Crystal; Case; Theory; Remark; Result
melt-quenched amorphous InGaZnO4 (quench rate 3 K/ps); "In atom (bonded to 6 O; 2.96 Å from the defect) at interstitial H (charge -1; as a hydroxyl; nearest metals Ga at 2.3 Å, Zn at 2.5 Å, Zn at 2.6 Å, In at 3.0 Å and Zn at 3.1 Å)"; LAK on r2SCAN geometries; "such values missed their lab check, which had only other elements; a learned potential made the glass; it may ionize in a larger cell; metals trap two of the electrons, and in HSE06 such forms are almost never as stable as charge +1"; ¹¹⁵In NQCC (C_Q) -245 MHz
amorphous In-Ga-Zn-O (In:Ga:Zn = 3:1:2); "In atom (bonded to 5 O and 1 H; to 5 O without the defect; 1.96 Å from the defect) at interstitial H (charge -1; as H on metal; nearest metals In at 1.8 Å, In at 2.0 Å, In at 2.8 Å, In at 3.0 Å and In at 3.4 Å)"; r2SCAN; "such values missed their lab check, which had only other elements; a learned potential made the glass; usually not the lowest form at this charge; includes a lasting rearrangement of the glass"; "¹¹⁵In NQCC (C_Q) 258 MHz; quadrupole asymmetry parameter η 0.77"
amorphous InGaO_x (In/Ga = 2/1); "In atom (bonded to 6 O; 3.72 Å from the defect) at an O vacancy (charge 0; the missing O was bonded to 1 In and 2 Ga; nearest metals Ga at 2.0 Å, In at 2.1 Å, Ga at 2.3 Å, In at 2.4 Å and In at 3.2 Å)"; r2SCAN; "such values missed their lab check, which had only other elements; a learned potential made the glass"; "¹¹⁵In NQCC (C_Q) -361 MHz; quadrupole asymmetry parameter η 0.29"
amorphous In-Ga-Zn-O (In:Ga:Zn = 5:1:3); "In atom (bonded to 5 O and 1 H; to 5 O without the defect; 2.05 Å from the defect) at interstitial H (charge -1; as H on metal; nearest metals In at 2.0 Å, In at 2.1 Å, In at 2.3 Å, Zn at 2.8 Å and Ga at 3.4 Å)"; r2SCAN; "such values missed their lab check, which had only other elements; a learned potential made the glass; usually not the lowest form at this charge"; "¹¹⁵In NQCC (C_Q) -125 MHz; quadrupole asymmetry parameter η 0.87"
amorphous In-Ga-Zn-O (In:Ga:Zn = 5:1:6); "In atom (bonded to 5 O; 2.49 Å from the defect) at interstitial H (charge -1; as H on metal; nearest metals In at 1.9 Å, Zn at 1.9 Å, Zn at 2.4 Å, In at 2.5 Å and Ga at 3.2 Å)"; r2SCAN; "such values missed their lab check, which had only other elements; a learned potential made the glass; usually not the lowest form at this charge"; "¹¹⁵In NQCC (C_Q) 120 MHz; quadrupole asymmetry parameter η 0.72"
amorphous In-Ga-Zn-O (In:Ga:Zn = 2:3:1); "In atom (bonded to 6 O; 3.37 Å from the defect) at interstitial H (charge -1; as a hydroxyl; nearest metals Ga at 2.5 Å, Ga at 2.7 Å, In at 2.8 Å, In at 3.0 Å and Ga at 3.2 Å)"; HSE06 on r2SCAN geometries; "such values missed their lab check, which had only other elements; a learned potential made the glass; it may ionize in a larger cell; metals trap two of the electrons, and in HSE06 such forms are almost never as stable as charge +1"; ¹¹⁵In NQCC (C_Q) -242 MHz
amorphous In-Ga-Zn oxide (In:Ga:Zn = 3:1:1); "In atom (bonded to 5 O; 3.71 Å from the defect) at an O vacancy holding one H (charge -1; as H on metal; the missing O was bonded to 2 In and 1 Zn; nearest metals Ga at 1.1 Å, Zn at 1.8 Å, Zn at 2.0 Å, In at 3.3 Å and Zn at 3.4 Å)"; LAK on r2SCAN geometries; "such values missed their lab check, which had only other elements; a learned potential made the glass; it may ionize in a larger cell; metals trap two of the electrons, and in HSE06 such forms are almost never as stable as charge +1"; ¹¹⁵In NQCC (C_Q) -335 MHz
amorphous In-Ga-Zn oxide (In:Ga:Zn = 3:2:1); In atom (bonded to 6 O at 2.17 to 2.29 Å), defect-free, quenched sample 1; r2SCAN with semicore states; "such values missed their lab check, which had only other elements; a learned potential made the glass; the sign means little, as η is near 1"; ¹¹⁵In NQCC (C_Q) 101 MHz
amorphous In-Ga-Zn-O (In:Ga:Zn = 4:2:3); "In atom (bonded to 5 O; 3.20 Å from the defect) at interstitial H (charge -1; as H on metal; nearest metals In at 1.9 Å, In at 1.9 Å, Ga at 2.8 Å, Ga at 2.9 Å and In at 3.2 Å)"; LAK on r2SCAN geometries; "such values missed their lab check, which had only other elements; a learned potential made the glass; usually not the lowest form at this charge"; ¹¹⁵In NQCC (C_Q) 197 MHz
amorphous In-Ga-Zn-O (In:Ga:Zn = 4:1:1); "In atom (bonded to 6 O; 3.74 Å from the defect) at interstitial H (charge -1; as a hydroxyl; nearest metals Ga at 2.5 Å, In at 2.6 Å, In at 2.7 Å, Ga at 2.8 Å and In at 3.1 Å)"; HSE06 on r2SCAN geometries; "such values missed their lab check, which had only other elements; a learned potential made the glass; metals trap two of the electrons, and in HSE06 such forms are almost never as stable as charge +1; includes a lasting rearrangement of the glass"; ¹¹⁵In NQCC (C_Q) 162 MHz
amorphous In-Ga-Zn-O (In:Ga:Zn = 1:1:2); "In atom (bonded to 5 O; 2.96 Å from the defect) at interstitial H (charge -1; as a hydroxyl; nearest metals Ga at 2.4 Å, In at 2.7 Å, In at 2.8 Å, Zn at 3.0 Å and In at 3.0 Å)"; HSE06 on r2SCAN geometries; "such values missed their lab check, which had only other elements; a learned potential made the glass; it may ionize in a larger cell; metals trap two of the electrons, and in HSE06 such forms are almost never as stable as charge +1; includes a lasting rearrangement of the glass"; ¹¹⁵In NQCC (C_Q) -234 MHz
amorphous In-Ga-Zn-O (In:Ga:Zn = 10:1:1); In atom (bonded to 6 O at 2.11 to 2.32 Å), pristine structure from quench run 2; r2SCAN with semicore states; "such values missed their lab check, which had only other elements; a learned potential made the glass; the sign means little, as η is near 1"; ¹¹⁵In NQCC (C_Q) -171 MHz
amorphous In-Ga-Zn-O (In:Ga:Zn = 1:3:6); In atom (bonded to 5 O at 2.11 to 2.24 Å), pristine structure from quench run 3; r2SCAN with semicore states; "such values missed their lab check, which had only other elements; a learned potential made the glass; the sign means little, as η is near 1"; ¹¹⁵In NQCC (C_Q) -189 MHz
amorphous InZnO_x (In/Zn = 5/1); In atom (bonded to 5 O at 2.06 to 2.43 Å), pristine structure from quench run 2; LAK on r2SCAN geometries; "such values missed their lab check, which had only other elements; a learned potential made the glass; the sign means little, as η is near 1"; ¹¹⁵In NQCC (C_Q) -271 MHz
amorphous InZnO_x (In/Zn = 1/3); "In atom (bonded to 4 O; to 5 O without the defect; 2.45 Å from the defect) at an O vacancy holding one H (charge +1; as H on metal; the missing O was bonded to 2 In and 2 Zn; nearest metals Zn at 1.8 Å, Zn at 2.3 Å, In at 2.5 Å, In at 2.6 Å and Zn at 2.8 Å)"; HSE06 on r2SCAN geometries; "such values missed their lab check, which had only other elements; a learned potential made the glass"; ¹¹⁵In NQCC (C_Q) -160 MHz
amorphous InZnO_x (In/Zn = 1/1); "In atom (neighbours O at 2.11, 2.12, 2.15, 2.19, 2.24 and 2.36 Å; nearest metal In at 3.12 Å; 2.94 Å from the defect) at interstitial H (charge +1; as a hydroxyl; nearest metals Zn at 2.5 Å, Zn at 2.5 Å, In at 2.8 Å, In at 2.9 Å and In at 3.1 Å)"; LAK on r2SCAN geometries; "such values missed their lab check, which had only other elements; a learned potential made the glass"; "¹¹⁵In NQCC (C_Q) 66 MHz; quadrupole asymmetry parameter η 0.46"
amorphous In-Ga-Zn-O (In:Ga:Zn = 2:1:1); "In atom (bonded to 5 O; 3.89 Å from the defect) at interstitial H (charge -1; as H on metal; nearest metals Ga at 1.8 Å, In at 2.1 Å, Zn at 2.6 Å, Zn at 2.7 Å and In at 3.0 Å)"; r2SCAN; "such values missed their lab check, which had only other elements; a learned potential made the glass; usually not the lowest form at this charge"; "¹¹⁵In NQCC (C_Q) 302 MHz; quadrupole asymmetry parameter η 0.49"
amorphous-phase In2O3; "In atom (bonded to 5 O; 2.14 Å from the defect) at an O vacancy (charge +2; the missing O was bonded to 4 In; nearest metals In at 2.1 Å, In at 2.2 Å, In at 2.3 Å, In at 2.7 Å and In at 3.5 Å)"; r2SCAN; "such values missed their lab check, which had only other elements; a learned potential made the glass; the structure isn't a minimum in HSE06; includes a lasting rearrangement of the glass"; "¹¹⁵In NQCC (C_Q) -175 MHz; quadrupole asymmetry parameter η 0.26"
amorphous In-Ga-Zn-O (In:Ga:Zn = 2:2:1); "In atom (bonded to 6 O; to 5 O without the defect; 2.54 Å from the defect) at interstitial H (charge +1; as a hydroxyl; nearest metals In at 2.5 Å, In at 2.7 Å, In at 2.7 Å, In at 2.7 Å and Zn at 2.7 Å)"; LAK on r2SCAN geometries; "such values missed their lab check, which had only other elements; a learned potential made the glass; includes a lasting rearrangement of the glass"; ¹¹⁵In NQCC (C_Q) 298 MHz
amorphous InGaO_x (In/Ga = 3/1); "In atom (with a share of the trapped electrons; neighbours O at 2.17, 2.25, 2.26, 2.28 and 2.42 Å; nearest metal In at 3.11 Å; 3.41 Å from the defect) at interstitial H (charge -1; as a hydroxyl; nearest metals In at 2.5 Å, In at 2.5 Å, In at 2.8 Å, In at 3.0 Å and In at 3.1 Å)"; r2SCAN; "such values missed their lab check, which had only other elements; a learned potential made the glass; it may ionize in a larger cell; metals trap two of the electrons, and in HSE06 such forms are almost never as stable as charge +1; includes a lasting rearrangement of the glass"; "¹¹⁵In NQCC (C_Q) -167 MHz; quadrupole asymmetry parameter η 0.78"